First-principles data

compound & space group & method & total energy of the lowest non-AM ordering minus that of the lowest AM ordering [meV per magnetic atom] \\
\hline
tetragonal SrCrO3 & P4/mmm & r2SCAN+U & -26 \\